Calculated properties

When the point defect Ta_Sn in rutile SnO₂ (P4₂/mnm, no. 136) (charge +1) is calculated with r2SCAN meta-GGA (remark: such values missed their lab check, which had only other elements), the initial-state chemical shift of the Sn 3d binding energy with respect to the defect-free host, averaged over 2 atoms located 3.2 Å from the center of the defect is 0.55 eV and the initial-state chemical shift of the Sn 3d binding energy with respect to the defect-free host, averaged over 3 atoms located 3.7 Å from the center of the defect is 0.35 eV.